Computed values

LAK on r2SCAN geometries gives an O atom (bonded to 2 In and 2 Zn; 3.94 Å from the defect) at interstitial H (charge -1; as H on metal; nearest metals In at 1.9 Å, In at 1.9 Å, Zn at 2.9 Å, Ga at 3.1 Å and Zn at 3.7 Å) in amorphous InGaZnO4 (cooled at 270 K/ps) (remark: such values missed their lab check; a learned potential made the glass; usually not the lowest form at this charge) a C_Q (e²qQ/h) of ¹⁷O of -2.48 MHz.